Computed values

With BEEF-vdW, we obtain for tau-MnAl in P4/mmm, no. 123 ([100] axis strained uniaxially by -1%) a frequency of the lowest Γ-point optical mode (negative values denote imaginary frequencies) of 282.4 1/cm. Calculations on rhombohedral ScTiP₂ in R3̄m, no. 166 with hybrid DFT (HSE06) (remark: without LO-TO splitting) yield a highest optical phonon frequency at Γ of 378 1/cm. With rev-vdW-DF2, we obtain for monoclinic SrLi₂GeS₂Se₂ in C2, no. 5 (-2% equibiaxial strain in (001)) a volume per atom of 22.1 Å^3/atom. With DFT (r2SCAN), we obtain for Ba6SSe3Te2 in C2/m (remark: doubtful) a m_e* of 0.41 m_e. With PET-OMat-S (machine-learned potential), we obtain for tetragonal ordered Cd₀.₂Hg₀.₄Zn₀.₄Se in I4̄m2, no. 119 (+2% equibiaxial strain in (001)) (remark: without LO-TO splitting) a highest optical phonon frequency at Γ of 194 1/cm. Calculations on trigonal HfSSe in P3m1, no. 156 (+2% equibiaxial strain in (0001)) with HSE06+D3(BJ) yield a computed lowest direct band-gap energy E_dir of 1.911 eV, a strain energy E_s of 9.028 meV/atom and an average in-plane stress (tensile positive) of 3.119 GPa. Calculations on orthorhombic ordered K₀.₅Rb₁.₅PdH₂ in Amm2, no. 38 with DFT (r2SCAN) (remark: without LO-TO splitting) yield a highest optical phonon frequency at Γ of 1681 1/cm. Calculations on Cs2PoI6 in I4/m (+4.5% biaxial strain in the (001) plane, other dimensions held) with HSEsol yield a computed lowest direct band-gap energy E_dir of 2.656 eV. Calculations on rhombohedral Ba₂PdCu in R3m, no. 160 with HISS yield a volume per atom of 38.3 Å^3/atom. Calculations on NiAuIn2 in R3m (on the lattice of NiAuAg2) with DFT (r2SCAN) (remark: doubtful) yield a mean density of states in a window of roughly ±0.2 eV centred on E_F of 0.486 states/eV per atom and an average v_F of 5.602 10⁵ m/s. With r2SCAN+rVV10, we obtain for orthorhombic ordered Sc₀.₄Ga₀.₆N in Imm2, no. 44 a volume per atom of 12.5 Å^3/atom. With r2SCAN+D3(BJ), we obtain for triclinic Hg₂AsI₂ in P1̄, no. 2 (under 6 GPa pressure) an a of 6.552 Å, a b of 7.019 Å, a lattice parameter c of 7.204 Å, a theoretical density of 8.709 g/cc, a mean nearest-neighbour (NN) spacing of 2.580 Å and a shortest I nearest-neighbour distance of 2.732 Å. With DFT (r2SCAN), we obtain for rhombohedral ordered ZnS₀.₂₅Se₀.₅Te₀.₂₅ in R3m, no. 160 a hole eff. mass (directional harmonic avg.) of 0.301 m_e. With LDA (VWN), we obtain for monoclinic ordered Ga₀.₅Al₀.₅BP₂ in Pm, no. 6 a computed E_gap of 0.40 eV. With SCAN+rVV10, we obtain for Li2ScGaTe4 in I-4 a m_e* of 0.59 m_e. With vdW-DF3-opt1, we obtain for CaCd3O4 in Pm-3m a volume per atom of 13.1 Å^3/atom. Calculations on Zr2PdBi3 in P-4m2 (on the lattice of Zr2PdSb3) with DFT-PBEsol yield a frequency of the lowest Γ-point optical mode (negative values denote imaginary frequencies) of 58.68 1/cm. Calculations on tetragonal SrNbNO₂ in P4mm, no. 99 with MS1 yield a volume per atom of 14.4 Å^3/atom. With DFT (r2SCAN), we obtain for rhombohedral LiIrTe₂ in R3̄m, no. 166 (remark: doubtful: two programs disagree under PBEsol) a static relative permittivity of 62.0. With vdW-DF2, we obtain for cubic SrYAl₄ in F4̄3m, no. 216 a volume per atom of 22.5 Å^3/atom. Calculations on Sr2SiO4 in I4/mmm with AM05 yield a relative permittivity ε_r (electronic contribution, averaged over directions) of 3.817, a directionally averaged long-wavelength refractive index of 1.954 and a birefringence Δn (n_e − n_o) of -0.015. Measurements on Sr2SiO4 (monoclinic, P21/c) find a refractive index of 1.732 (at 589 nm, middle principal value). Calculations on AlGa2P2Sb in Cm (+2% biaxial strain in the (100) plane, other dimensions held) with DFT (LDA) yield a strain energy E_s of 9.956 meV/atom and an average in-plane stress (tensile positive) of 3.422 GPa. With DFT (r2SCAN), we obtain for Si2Al in P4/mmm a computed E_gap of 0.00 eV. With WC, we obtain for cubic Pt₆MgAl in Fm3̄m, no. 225 a mean density of states in a window of roughly ±0.2 eV centred on E_F of 0.726 states/eV per atom. With DFT-PBEsol, we obtain for orthorhombic CoBiS in Pmn2₁, no. 31 (+0.75% equibiaxial strain in (010)) (remark: without LO-TO splitting) a highest optical phonon frequency at Γ of 336 1/cm. Calculations on triclinic GaAsS₃Se in P1, no. 1 with DD-RSH-CAM yield a computed E_gap of 2.97 eV. With PET-OMat-S (machine-learned potential), we obtain for hexagonal Zr₆AuP₂ in P6̄2m, no. 189 an elastic stiffness constant C44 of 56.24 GPa, a Hill-averaged Poisson ratio of 0.338, a longitudinal wave speed c_L in a polycrystal of 4.985 km s⁻¹, a speed of sound (shear waves, polycrystal) of 2.464 km s⁻¹ and a Debye temperature Θ_D from the average sound velocity of 304.7 K. With PET-OMat-S (machine-learned potential), we obtain for trigonal MgLu₂C₂ in P3̄m1, no. 164 a K_0 of 112 GPa. With DD-RSH-CAM, we obtain for orthorhombic ZrSnO₄ in Cmmm, no. 65 a computed lowest direct band-gap energy E_dir of 5.258 eV. With hybrid DFT (HSE06), we obtain for ScSbSe in P4/nmm an elastic stiffness constant C33 of 118.5 GPa, an elastic stiffness constant C44 of 26.92 GPa, a Hill-averaged Poisson ratio of 0.202, a longitudinal wave speed c_L in a polycrystal of 4.620 km s⁻¹, a speed of sound (shear waves, polycrystal) of 2.824 km s⁻¹ and a Debye temperature Θ_D from the average sound velocity of 322.0 K. With HSEsol, we obtain for orthorhombic TaGe₂ in Fddd, no. 70 a mean density of states in a window of roughly ±0.2 eV centred on E_F of 0.239 states/eV per atom. Calculations on SrNb2O6 in C2/m with DFT (r2SCAN) yield a m_e* of 1.14 m_e.